Formula; Space group; Case; Method; Result; observed
TiAl3-type VPt3; -; -; r2SCAN meta-GGA; "density 17.92 g/cm^3; energy relative to competing phases -17 meV/atom; E_coh 5.95 eV per atom; Fermi-level density of states 0.72 per eV per atom"; -
monoclinic LiCaI3; #11; -; r²SCAN+rVV10; "density 3.81 g/cm^3; energy relative to competing phases 17 meV/atom; E_coh 3.26 eV per atom"; -
BaTi(PO4)2; P-3m1; -; r2SCAN meta-GGA; "density 3.68 g/cm^3; E_coh 5.97 eV per atom"; -
ω-Zr; #191; non-spin-polarized; r2SCAN meta-GGA; "density 6.55 g/cm^3; E_coh 5.69 eV per atom; Fermi-level density of states 0.866 per eV per atom"; "Zr (P63/mmc): cohesive energy 6.316 eV per atom; Zr (ω, P6/mmm): density 6.59 g/cm³"
cubic HfNi5; #216; -; r2SCAN meta-GGA; "density 10.81 g/cm^3; energy relative to competing phases 19 meV/atom; E_coh 5.25 eV per atom; Fermi-level density of states 0.71 per eV per atom"; -
tetragonal LiAlSnS4; #82; -; r²SCAN+rVV10; "density 2.92 g/cm^3; energy relative to competing phases 47 meV/atom; E_coh 4.04 eV per atom"; -
NiPdGe; P4/nmm; -; r2SCAN meta-GGA; "density 9.75 g/cm^3; energy relative to competing phases -45 meV/atom; E_coh 4.64 eV per atom; Fermi-level density of states 0.16 per eV per atom"; density 9.74 g/cm³ (PbFCl type, X-ray density, X-ray diffraction)
tetragonal Mn2CuB2; #127; -; r2SCAN meta-GGA; "density 6.92 g/cm^3; E_coh 4.76 eV per atom; Fermi-level density of states 0.402 per eV per atom"; -
Fe5Ir; Cmmm; -; r2SCAN meta-GGA; "density 10.55 g/cm^3; energy relative to competing phases 2 meV/atom; E_coh 5.19 eV per atom; Fermi-level density of states 0.47 per eV per atom"; -
Mo6ZnSi; Pm-3; -; r2SCAN meta-GGA; "density 9.42 g/cm^3; energy relative to competing phases 3 meV/atom; E_coh 5.16 eV per atom; Fermi-level density of states 0.40 per eV per atom"; -
rhombohedral NiSnF6; #148; -; r²SCAN+U; density 4.68 g/cm^3; -
orthorhombic V2MnGa; #71; -; r2SCAN meta-GGA; "density 6.83 g/cm^3; energy relative to competing phases 41 meV/atom; E_coh 4.11 eV per atom; Fermi-level density of states 0.89 per eV per atom"; -
monoclinic CdFe(SO4)2; #12; -; r²SCAN+U; "density 4.04 g/cm^3; energy relative to competing phases -2 meV/atom"; -
Sr2(CN2)F2; P-3m1; -; r²SCAN+rVV10; "density 3.62 g/cm^3; energy relative to competing phases 9 meV/atom; E_coh 5.69 eV per atom"; -
monoclinic TlSeS; #5; -; r²SCAN+rVV10; "density 6.49 g/cm^3; energy relative to competing phases 37 meV/atom; E_coh 2.90 eV per atom"; -
orthorhombic Fe3B4; #71; -; r2SCAN meta-GGA; "density 6.46 g/cm^3; energy relative to competing phases 72 meV/atom; E_coh 5.69 eV per atom; Fermi-level density of states 0.26 per eV per atom"; -
tetragonal MgCr2B2; #139; non-spin-polarized; r2SCAN meta-GGA; "density 4.82 g/cm^3; E_coh 4.15 eV per atom; Fermi-level density of states 0.451 per eV per atom"; -
monoclinic ScMoO2; #15; -; r²SCAN+U+rVV10; "density 5.18 g/cm^3; energy relative to competing phases 272 meV/atom"; -
Si2(CN2)N2; Pc; no spin; r²SCAN+rVV10; "density 2.33 g/cm^3; E_coh 6.03 eV per atom"; -
monoclinic AuSe; #12; -; r2SCAN meta-GGA; "density 9.14 g/cm^3; energy relative to competing phases -91 meV/atom; E_coh 3.09 eV per atom"; -
hexagonal Mg15Si; #187; -; r2SCAN meta-GGA; "density 1.87 g/cm^3; energy relative to competing phases 68 meV/atom; E_coh 1.87 eV per atom; Fermi-level density of states 0.42 per eV per atom"; -
monoclinic NiRh2S4; #12; -; r2SCAN meta-GGA; "density 5.75 g/cm^3; energy relative to competing phases 66 meV/atom; E_coh 4.43 eV per atom; Fermi-level density of states 0.04 per eV per atom"; -
monoclinic AgZnGaTe3; #8; -; r²SCAN+rVV10; "density 5.86 g/cm^3; energy relative to competing phases 16 meV/atom; E_coh 2.91 eV per atom"; -
orthorhombic Sc7In3N2; #65; -; r2SCAN meta-GGA; "density 5.11 g/cm^3; energy relative to competing phases 34 meV/atom; E_coh 4.86 eV per atom; Fermi-level density of states 0.47 per eV per atom"; -